α-cristobalite SiO2(101) with 4.9 single silanols per nm², band of the Si-O stretch of OH bonded to Si (mixed with the bend of OH bonded to Si; motion of the slab's own bonds; 9 modes per cell) at the reacting site before the step O-H* + Hf(OiPr)4 → O-Hf(OiPr)3* + iPrOH, 1.6 nm² cell | DFT (PBEsol) (remark: such values missed their lab check in r2SCAN+rVV10) | intensity-weighted ⟨ν̃_harm⟩ 911 cm⁻¹